{"compound": "a shorted capacitor of polar (Pca21) Hf0.5Zr0.5O2 (001) between W(110) electrodes", "system": "8 cation planes thick, ordered alloy, bcc W strained to fit the film, abrupt single-domain model, polarization counted from cubic fluorite, with 1/2 F added for each outermost cation at its top interface, polarized toward the top interface, at the interface that the polarization points toward", "method": "r2SCAN+rVV10", "remark": "not checked against measurements; the film reconstructed here", "areal density of Hf(film)–W(electrode) contacts [per nm²]": 13.9, "shortest Hf(film)–W(electrode) distance [Å]": 2.92, "average Hf(film)–W(electrode) bond length [Å]": 3.44}